First-principles data

Compound & Symmetry & System & Method & Remark & Result \\
\hline
CsCuZnTiS₄ & P2, monoclinic & - & HSEsol & - & volume 27.8 Å^3/atom \\
ZnSi₄C₃N₂ & I-4m2, tetragonal & - & DFT-r2SCAN & - & calculated minimum direct band gap 2.15 eV \\
W₆MoRe₂O₂₄F₃ & C2/m, monoclinic & - & DFT-r2SCAN & - & magnetic moment 0.00 μB per atom \\
SmMg₃Bi & P4/nmm, tetragonal & - & phonons alone in r²SCAN, at 300 K & - & electronic mean free path ℓ at T = 300 K calculated with r²SCAN 7.6 nm \\
baddeleyite-type NbON(11-1) surface & - & - & r²SCAN+rVV10 & - & γ_surf 1.57 J/m² \\
NiAs-type BaO(10-12) surface & - & - & DFT-r2SCAN & perhaps lowered by a distortion & γ_surf 0.56 J/m² \\
Nb₃N₄ & Pm-3m, cubic & - & DFT-r2SCAN & - & ρ_calc 7.05 g/cc; decomposition energy ΔE_d (compound minus competing phases) 138 meV atom⁻¹; atomisation energy per atom 6.57 eV atom⁻¹; N(E_F) 0.25 per eV per atom \\
Ra₃Bi₄O₁₂ & Im-3m, cubic & spin-orbit: if heavy & Eliashberg theory (on r²SCAN's linear response, with PBEsol's spin-orbit correction) & - & ξ_0 (clean limit, r2SCAN + any SOC correction) 215 nm; product λ⟨ω²⟩ of EPC constant and mean square phonon frequency in r2SCAN, with any SOC correction 1098 meV² \\
K₂Li₂Ba₄Ag₄Po₃Te₉ & Pmm2, orthorhombic & - & DFT-r2SCAN & - & ρ_calc 6.14 g/cc; decomposition energy ΔE_d (compound minus competing phases) -1 meV atom⁻¹; atomisation energy per atom 3.22 eV atom⁻¹; N(E_F) 0.11 per eV per atom \\
Hg₂SnS₄ & I-42m, tetragonal & - & r²SCAN+rVV10 & - & ΔH_f -0.30 eV atom⁻¹ \\
KNa₃Ba₄Mg₄Ga₄Se₁₆ & I-4, tetragonal & - & DFT-r2SCAN & - & ρ_calc 4.27 g/cc; decomposition energy ΔE_d (compound minus competing phases) 36 meV atom⁻¹; atomisation energy per atom 3.69 eV atom⁻¹ \\
CaGeO3 & R-3 & - & DFT-HSE06 & - & calculated band gap E_g 5.78 eV \\
In₂Ga₃O₆N & Pmma, orthorhombic & - & Boltzmann equation in r²SCAN & - & relative coherence contribution to the lattice thermal conductivity at 300 K (BTE, r2SCAN) 4.34 %; mean phonon Γ/ω at 300 K (r2SCAN BTE) 1.52 %; average lattice thermal conductivity at 300 K (r2SCAN) 14.7 W m-1 K-1 \\
In₄SbAs₃ & P-43m, cubic & - & r²SCAN+rVV10, quasi-harmonic to first order & - & average linear thermal expansion coefficient from 300 to 1000 K calculated with r2SCAN 5.5 10⁻⁶/K; isochoric temperature derivative of pressure at 300 K from r2SCAN 0.86 MPa/K; average Grüneisen parameter at 300 K (r2SCAN) 0.64; direction-averaged linear CTE at 300 K (r2SCAN+rVV10) 5.2 10⁻⁶/K \\
InAl₄BiSb₄ & R3m, rhombohedral & - & HSE06+D3 & - & calculated minimum direct band gap 1.33 eV; ρ_calc 5.15 g/cc; decomposition energy ΔE_d (compound minus competing phases) 39 meV atom⁻¹ \\
AcCoC₂ & P4₁, tetragonal & - & r²SCAN+rVV10 & - & magnetic moment 0.00 μB per atom \\